r2SCAN+rVV10 predicts that the Ge(110) surface with each top-layer Ge bonded to one H, after 8.8 O/nm² are adsorbed (1.36 nm^2 surface supercell) (remark: from a provisional projection) has a mean ICOHP of the intact back bonds to Ge before the modification (surface Ge bonded to 1 O of the added atoms) of -5.32 eV and a mean ICOHP of the intact back bonds to Ge after the modification (surface Ge bonded to 1 O of the added atoms) of -5.27 eV.